## Mg₃Ge₆Sb₈ (P4₃32, #212)
r2SCAN+rVV10 results
formation enthalpy: -0.09 eV per atom

## silica (P2₁/c, #14)
DFT-r2SCAN results
formation enthalpy: -3.01 eV per atom
measured: SiO2 (alpha, P3121): formation enthalpy = -910.94 kJ/mol (298 K)

## Pt₂Te (P6₃/mmc, #194)
DFT-r2SCAN results
formation enthalpy: -0.19 eV per atom

## Zr₄ON (I4₁md, #109)
DFT-r2SCAN results
formation enthalpy: -1.66 eV per atom

## CuInGeSe₄ (I4̄, #82)
r2SCAN+rVV10 results
formation enthalpy: -0.45 eV per atom

## NaSc(BH₄)₄ (Cmcm, #63)
DFT-r2SCAN results
formation enthalpy: -0.30 eV per atom

## barium diselenide (C2/c, #15)
r2SCAN+rVV10 results
formation enthalpy: -1.63 eV per atom

## U2AsN2 (P-3m1)
DFT-r2SCAN results
formation enthalpy: -1.57 eV per atom